Simulation summary

- amorphous ternary oxide containing gallium and zinc in a mole ratio of 1 to 1, Zn atom (bonded to 5 O; 3.96 Å from the defect) at an O vacancy holding one H (charge -1; as H on metal; the missing O was bonded to 1 Ga and 3 Zn; nearest metals Zn at 1.7 Å, Ga at 1.7 Å, Zn at 1.8 Å, Zn at 2.1 Å and Zn at 3.7 Å): HSE06 on r2SCAN geometries (remark: such values missed their lab check; a learned potential made the glass; it may ionize in a larger cell; metals trap two of the electrons) ⁶⁷Zn C_Q -22.3 MHz
- amorphous ternary oxide containing indium and zinc in a mole ratio of 1 to 5, Zn atom (bonded to 4 O; 3.32 Å from the defect) at an O vacancy (charge +2; the missing O was bonded to 1 In and 3 Zn; nearest metals Zn at 2.2 Å, In at 2.3 Å, Zn at 2.3 Å, Zn at 2.5 Å and Zn at 3.3 Å): HSE06 on r2SCAN geometries (remark: such values missed their lab check; a learned potential made the glass) ⁶⁷Zn C_Q 20.2 MHz
- amorphous In-Ga-Zn oxide (In:Ga:Zn = 10:1:1), Zn atom (bonded to 4 O; 2.74 Å from the defect) at an O vacancy holding one H (charge -1; as H on metal; the missing O was bonded to 4 In; nearest metals In at 1.7 Å, In at 1.9 Å, In at 2.6 Å, In at 2.6 Å and In at 4.0 Å): LAK on r2SCAN geometries (remark: such values missed their lab check; a learned potential made the glass; it may ionize in a larger cell; metals trap two of the electrons, and in HSE06 such forms are almost never as stable as charge +1) ⁶⁷Zn C_Q -16.5 MHz
- amorphous phase of InGaZnO₄ (3 K/ps quench), Zn atom (bonded to 4 O; 2.81 Å from the defect) at an O vacancy (charge +2; the missing O was bonded to 1 Ga and 2 Zn; nearest metals Zn at 2.2 Å, Ga at 2.7 Å, Zn at 2.8 Å, Zn at 3.0 Å and Ga at 3.5 Å): r²SCAN (remark: such values missed their lab check; a learned potential made the glass; includes a lasting rearrangement of the glass) ⁶⁷Zn C_Q -12.1 MHz, EFG asymmetry parameter η 0.84
- amorphous ternary oxide containing indium and zinc in a mole ratio of 1 to 3, Zn atom (bonded to 4 O; 3.41 Å from the defect) at interstitial H (charge +1; as a hydroxyl; nearest metals Zn at 2.3 Å, Zn at 2.4 Å, Zn at 2.5 Å, Zn at 2.8 Å and In at 3.3 Å): LAK on r2SCAN geometries (remark: such values missed their lab check; a learned potential made the glass; includes a lasting rearrangement of the glass) ⁶⁷Zn C_Q 20.4 MHz
- In-Ga-Zn oxide (amorphous, 2:1:1 metal atomic ratio), Zn atom (bonded to 4 O; 2.59 Å from the defect) at interstitial H (charge +1; as a hydroxyl; nearest metals Zn at 2.6 Å, In at 2.7 Å, In at 3.0 Å, In at 3.0 Å and In at 3.0 Å): HSE06 on r2SCAN geometries (remark: such values missed their lab check; a learned potential made the glass; includes a lasting rearrangement of the glass; the sign means little, as η is near 1) ⁶⁷Zn C_Q -17.2 MHz
- In-Ga-Zn oxide (amorphous, 1:3:6 metal atomic ratio), Zn atom (bonded to 4 O at 1.93 to 2.04 Å), defect-free, melt-quenched sample 6: r²SCAN (remark: such values missed their lab check; a learned potential made the glass) ⁶⁷Zn C_Q 17.4 MHz, EFG asymmetry parameter η 0.42
- amorphous ternary oxide containing gallium and zinc in a mole ratio of 1 to 5, Zn atom (bonded to 5 O at 2.01 to 2.24 Å), defect-free, melt-quenched sample 3: r²SCAN (remark: such values missed their lab check; a learned potential made the glass) ⁶⁷Zn C_Q 9.0 MHz, EFG asymmetry parameter η 0.82
- In-Ga-Zn oxide (amorphous, 1:2:1 metal atomic ratio), Zn atom (neighbours O at 1.97, 1.97, 2.03 and 2.07 Å; nearest metal Ga at 2.78 Å; 2.9 Å from the defect) at interstitial H (charge +1; as a hydroxyl; nearest metals Ga at 2.5 Å, Ga at 2.5 Å, Zn at 2.9 Å, In at 3.0 Å and In at 3.9 Å): r²SCAN (remark: such values missed their lab check; a learned potential made the glass) ⁶⁷Zn C_Q -20.4 MHz, EFG asymmetry parameter η 0.84
- In-Ga-Zn oxide (amorphous, 2:1:3 metal atomic ratio), Zn atom (bonded to 5 O; to 4 O without the defect; 2.41 Å from the defect) at interstitial H (charge +1; as a hydroxyl; nearest metals Ga at 2.2 Å, Zn at 2.4 Å, Zn at 2.6 Å, Ga at 2.9 Å and In at 2.9 Å): HSE06 on r2SCAN geometries (remark: such values missed their lab check; a learned potential made the glass) ⁶⁷Zn C_Q -29.3 MHz
- In-Ga-Zn oxide (amorphous, 5:1:3 metal atomic ratio), Zn atom (bonded to 5 O; to 4 O without the defect; 3.78 Å from the defect) at an O vacancy holding two H (charge 0; as two H on metals; the missing O was bonded to 2 In and 2 Zn; nearest metals In at 2.1 Å, Zn at 2.3 Å, In at 2.4 Å, Zn at 2.6 Å and Zn at 3.7 Å): HSE06 on r2SCAN geometries (remark: such values missed their lab check; a learned potential made the glass) ⁶⁷Zn C_Q -17.5 MHz
- amorphous ternary oxide containing indium and zinc in a mole ratio of 1 to 2, Zn atom (bonded to 4 O; 3.91 Å from the defect) at an O vacancy (charge 0; the missing O was bonded to 4 Zn; nearest metals Zn at 1.4 Å, Zn at 1.6 Å, Zn at 1.7 Å, Zn at 2.3 Å and Zn at 3.1 Å): HSE06 on r2SCAN geometries (remark: such values missed their lab check; a learned potential made the glass) ⁶⁷Zn C_Q 16.8 MHz
- In-Ga-Zn oxide (amorphous, 5:1:6 metal atomic ratio), Zn atom (bonded to 5 O; 3.71 Å from the defect) at an O vacancy with one H 3.2 Å away (charge -1; as H on metal; the missing O was bonded to 1 In, 1 Ga and 1 Zn; the metals nearest to the vacant site are In at 1.7 Å, In at 2.0 Å, In at 2.3 Å, Zn at 2.3 Å and Zn at 3.7 Å): LAK on r2SCAN geometries (remark: such values missed their lab check; a learned potential made the glass; the structure isn't a minimum in HSE06; metals trap two of the electrons, and in HSE06 such forms are almost never as stable as charge +1) ⁶⁷Zn C_Q -13.5 MHz
- In-Ga-Zn oxide (amorphous, 2:1:2 metal atomic ratio), Zn atom (bonded to 4 O; 3.48 Å from the defect) at an O vacancy holding one H (charge -1; as H on metal; the missing O was bonded to 2 In and 2 Zn; nearest metals In at 2.0 Å, Zn at 2.0 Å, In at 2.1 Å, Zn at 2.3 Å and Ga at 3.4 Å): r²SCAN (remark: such values missed their lab check; a learned potential made the glass; it may ionize in a larger cell; metals trap two of the electrons, and in HSE06 such forms are almost never as stable as charge +1) ⁶⁷Zn C_Q 17.6 MHz, EFG asymmetry parameter η 0.22
- amorphous ternary oxide containing indium and zinc in a mole ratio of 2 to 1, Zn atom (bonded to 4 O; 2.95 Å from the defect) at interstitial H (charge +1; as a hydroxyl; nearest metals Zn at 2.4 Å, Zn at 2.5 Å, Zn at 2.5 Å, In at 2.8 Å and Zn at 2.9 Å): r²SCAN (remark: such values missed their lab check; a learned potential made the glass) ⁶⁷Zn C_Q 26.1 MHz, EFG asymmetry parameter η 0.29
- amorphous ternary oxide containing gallium and zinc in a mole ratio of 2 to 1, Zn atom (bonded to 4 O at 1.90 to 1.97 Å), defect-free, melt-quenched sample 7: r²SCAN (remark: such values missed their lab check; a learned potential made the glass) ⁶⁷Zn C_Q 16.1 MHz, EFG asymmetry parameter η 0.53
- amorphous ternary oxide containing indium and zinc in a mole ratio of 1 to 1, Zn atom (bonded to 4 O and 1 H; to 4 O without the defect; 1.83 Å from the defect) at interstitial H (charge -1; as H on metal; nearest metals Zn at 1.7 Å, Zn at 1.8 Å, Zn at 2.8 Å, Zn at 3.1 Å and In at 3.5 Å): LAK on r2SCAN geometries (remark: such values missed their lab check; a learned potential made the glass; usually not the lowest form at this charge) ⁶⁷Zn C_Q -5.4 MHz
- amorphous In-Ga-Zn oxide (In:Ga:Zn = 1:1:2), Zn atom (bonded to 4 O; 3.21 Å from the defect) at an O vacancy holding two H (charge 0; as two H on metals; the missing O was bonded to 2 In and 2 Zn; nearest metals Zn at 1.8 Å, In at 2.2 Å, In at 2.4 Å, Zn at 2.6 Å and Ga at 3.3 Å): r²SCAN (remark: such values missed their lab check; a learned potential made the glass) ⁶⁷Zn C_Q -23.9 MHz, EFG asymmetry parameter η 0.71
- amorphous ternary oxide containing gallium and zinc in a mole ratio of 5 to 1, Zn atom (bonded to 4 O at 1.90 to 2.01 Å), defect-free, melt-quenched sample 3: HSE06 on r2SCAN geometries (remark: such values missed their lab check; a learned potential made the glass) ⁶⁷Zn C_Q 24.3 MHz
- amorphous ternary oxide containing gallium and zinc in a mole ratio of 1 to 2, Zn atom (bonded to 4 O; 2.93 Å from the defect) at interstitial H (charge +1; as a hydroxyl; nearest metals Zn at 2.2 Å, Ga at 2.5 Å, Zn at 2.5 Å, Zn at 2.9 Å and Ga at 3.0 Å): HSE06 on r2SCAN geometries (remark: such values missed their lab check; a learned potential made the glass; the sign means little, as η is near 1) ⁶⁷Zn C_Q -24.9 MHz
- In-Ga-Zn oxide (amorphous, 1:4:1 metal atomic ratio), Zn atom (with a share of the trapped electrons; neighbours O at 1.96 and 2.06 Å; H at 2.23 Å; nearest metal Ga at 2.41 Å; 1.56 Å from the defect) at an O vacancy holding one H (charge -1; as H on metal; the missing O was bonded to 2 Ga and 1 Zn; nearest metals Zn at 1.6 Å, Ga at 1.7 Å, Ga at 1.9 Å, Ga at 3.2 Å and Ga at 3.2 Å): r²SCAN (remark: such values missed their lab check; a learned potential made the glass; metals trap two of the electrons, and in HSE06 such forms are almost never as stable as charge +1) ⁶⁷Zn C_Q 36.2 MHz, EFG asymmetry parameter η 0.60
- amorphous ternary oxide containing indium and zinc in a mole ratio of 5 to 1, Zn atom (bonded to 5 O at 1.98 to 2.36 Å), defect-free, melt-quenched sample 6: HSE06 on r2SCAN geometries (remark: such values missed their lab check; a learned potential made the glass) ⁶⁷Zn C_Q -25.1 MHz
- amorphous In-Ga-Zn oxide (In:Ga:Zn = 1:1:4), Zn atom (bonded to 4 O at 1.91 to 2.09 Å) (the lower in coupling of 2 such), defect-free, quenched sample 6: HSE06 on r2SCAN geometries (remark: such values missed their lab check; a learned potential made the glass) ⁶⁷Zn C_Q 23.4 MHz